crystal, symmetry, system, method, remark, result
Cu2Sb-type MnAlGe, -, -, DFT-r2SCAN, without LO-TO splitting, top optical phonon 345 cm-1
ErScS3, No. 62, evaluated at temperature T = 600 K, DFT-r2SCAN, -, frequency below which heat is carried in 100 nm grains (50%) 59 cm-1; frequency below which heat is carried in 100 nm grains (90%) 270 cm-1
IrF4, No. 43, -, DFT-r2SCAN, -, mean on site force constant (Ir) 733 N/m; mean on site force constant (F) 177 N/m
Ba9Ge4O, No. 87, -, r2SCAN+SOC, "The undoped crystal's own electrons and holes change the coefficient by 10 μV/K or more up to 10¹⁸ per cm³ at 300 K, up to 10²⁰ at 600 K and up to 10²⁰ at 900 K, and the second set's often at heavier doping and lower temperature too. Those values, of which some even have their sign reversed, hang on the gap, and on giving electrons and holes the same relaxation time. r2SCAN usually makes a gap too narrow. HSE06 gives these bands a gap of 0.39 eV", "undoped conductivity over relaxation time (a, 300 K) 0.0050 ×10¹⁸ per Ω m s; undoped conductivity over relaxation time (a, 600 K) 0.35 ×10¹⁸ per Ω m s; undoped conductivity over relaxation time (a, 900 K) 1.7 ×10¹⁸ per Ω m s; undoped conductivity over relaxation time (c, 300 K) 0.0053 ×10¹⁸ per Ω m s; undoped conductivity over relaxation time (c, 600 K) 0.41 ×10¹⁸ per Ω m s; undoped conductivity over relaxation time (c, 900 K) 2.0 ×10¹⁸ per Ω m s"